Computed values

Q: What does r²SCAN+rVV10 with HSE06 band edges give for the cubic zinc sulfide (100)/calcium manganite (010) heterojunction?
A: The VBO (ZnS relative to CaMnO3) is 1.12 eV and the CBO (ZnS relative to CaMnO3) is 2.61 eV.

Q: What does r²SCAN+rVV10 with HSE06 band edges give for the CaZn2As2(10-11)/barium bromide (101) heterojunction?
A: The VBO (CaZn2As2 relative to BaBr2) is 3.47 eV and the CBO (CaZn2As2 relative to BaBr2) is -0.51 eV.

Task: estimate the r²SCAN+rVV10 with HSE06 band edges result for F-43m BeSe(110) on I41/a SrWO4(001).
Answer: VBO (BeSe relative to SrWO4) 3.45 eV and CBO (BeSe relative to SrWO4) 0.83 eV

Task: estimate the r²SCAN+rVV10 with HSE06 band edges result for the lithium telluride (111)/ThCu2P2(0001) heterojunction.
Answer: VBO (Li2Te relative to ThCu2P2) -0.81 eV and CBO (Li2Te relative to ThCu2P2) 1.76 eV

Task: estimate the r²SCAN+rVV10 with HSE06 band edges result for I4mm Pb2ZrTiO6(110) [perovskite (100)] on Fm-3m KF(100).
Answer: VBO (Pb2ZrTiO6 relative to KF) 4.73 eV

Q: What does r²SCAN+rVV10 with HSE06 band edges give for the rhombohedral molybdenum disulfide (0001)/cesium germanium iodide (11-20) heterojunction?
A: The VBO (MoS2 relative to CsGeI3) is -0.52 eV and the CBO (MoS2 relative to CsGeI3) is -0.17 eV.

Task: estimate the DFT-HSE06 result for I-42d CuAlTe2(001) on F-43m CuI(100), fit 2 (remark: not checked against measurements).
Answer: VBO (CuAlTe2 relative to CuI) -0.04 eV and CBO (CuAlTe2 relative to CuI) -0.47 eV

Q: What does DFT-HSE06 give for P-4m2 CdZnTe2(112) [zincblende (110)] on I-42d AgInTe2(110), fit 2 (remark: not checked against measurements)?
A: The VBO (CdZnTe2 relative to AgInTe2) is -0.20 eV and the CBO (CdZnTe2 relative to AgInTe2) is 0.53 eV.

Q: What does r²SCAN+rVV10 with HSE06 band edges give for the cubic zinc sulfide (100)/lead metaantimonate (10-12) heterojunction?
A: The VBO (ZnS relative to PbSb2O6) is 0.77 eV and the CBO (ZnS relative to PbSb2O6) is 0.96 eV.

Task: estimate the r²SCAN+rVV10 with HSE06 band edges result for the Al5C3N(0001)/thallium fluoroberyllate (100) heterojunction.
Answer: VBO (Al5C3N relative to Tl2BeF4) 2.96 eV and CBO (Al5C3N relative to Tl2BeF4) 0.20 eV

Q: What does r²SCAN+rVV10 give for F-43m BeTe(100) on P-4m2 InGaP2(001) [zincblende (100)], fit 4 (remark: not checked against measurements)?
A: The VBO (BeTe relative to InGaP2) is 0.50 eV and the CBO (BeTe relative to InGaP2) is 1.15 eV.

Task: estimate the r²SCAN+rVV10 with HSE06 band edges result for Fm-3m Cs2PtCl6(111) on P-3m1 PtS2(0001).
Answer: VBO (Cs2PtCl6 relative to PtS2) -1.66 eV and CBO (Cs2PtCl6 relative to PtS2) 0.29 eV

Q: What does r²SCAN+rVV10 with HSE06 band edges give for the strontium peroxide (001)/xenon difluoride (101) heterojunction?
A: The VBO (SrO2 relative to XeF2) is 2.01 eV and the CBO (SrO2 relative to XeF2) is 2.84 eV.

Task: estimate the r²SCAN+rVV10 with HSE06 band edges result for the TaRuSb(110)/barium metaniobate (010) heterojunction.
Answer: VBO (TaRuSb relative to BaNb2O6) 3.42 eV and CBO (TaRuSb relative to BaNb2O6) 0.33 eV

Task: estimate the r²SCAN+rVV10 with HSE06 band edges result for P63/m Si3N4(0001) on Fm-3m HgF2(111).
Answer: VBO (Si3N4 relative to HgF2) 1.54 eV and CBO (Si3N4 relative to HgF2) 4.85 eV

Task: estimate the r²SCAN+rVV10 with HSE06 band edges result for the boron arsenide (110)/osmium monosilicide (110) heterojunction.
Answer: VBO (BAs relative to OsSi) -0.71 eV and CBO (BAs relative to OsSi) 0.25 eV

Task: estimate the r²SCAN+rVV10 result for the germanium(110)/AlInP2(100) [zincblende (110)] heterojunction (remark: not checked against measurements).
Answer: VBO (Ge relative to AlInP2) 1.23 eV and CBO (Ge relative to AlInP2) -0.21 eV

Task: estimate the r²SCAN+rVV10 with HSE06 band edges result for the tetragonal zirconia(001)/lanthanum oxyorthosilicate (100) heterojunction.
Answer: VBO (ZrO2 relative to La2SiO5) -0.92 eV and CBO (ZrO2 relative to La2SiO5) -1.47 eV

Q: What does DFT-HSE06 give for the AlGaAs2(112) [zincblende (110)]/silver indium sulfide (110) heterojunction, coincidence cell 2 (remark: not checked against measurements)?
A: The VBO (AlGaAs2 relative to AgInS2) is 0.68 eV and the CBO (AlGaAs2 relative to AgInS2) is 0.99 eV.

Task: estimate the r²SCAN+rVV10 with HSE06 band edges result for the calcium manganite (001)/ceria(110) heterojunction.
Answer: VBO (CaMnO3 relative to CeO2) -0.34 eV and CBO (CaMnO3 relative to CeO2) -1.90 eV

Task: estimate the r²SCAN+rVV10 with HSE06 band edges result for the yttrium orthovanadate (110)/manganese phosphorus trisulfide (001) heterojunction.
Answer: VBO (YVO4 relative to MnPS3) -2.25 eV and CBO (YVO4 relative to MnPS3) -0.79 eV

Q: What does r²SCAN+rVV10 with HSE06 band edges give for R-3m GeSb2Te4(0001) on I41/amd CaCrO4(100)?
A: The VBO (GeSb2Te4 relative to CaCrO4) is 3.37 eV.

Task: estimate the r²SCAN+rVV10 with HSE06 band edges result for the lanthanum oxysulfide (0001)/disilicon dinitride oxide (110) heterojunction.
Answer: VBO (La2O2S relative to Si2N2O) 0.15 eV and CBO (La2O2S relative to Si2N2O) -2.41 eV

Task: estimate the r²SCAN+rVV10 with HSE06 band edges result for the tungsten disulfide (0001)/BiGaO3(010) heterojunction.
Answer: VBO (WS2 relative to BiGaO3) -0.04 eV and CBO (WS2 relative to BiGaO3) -1.48 eV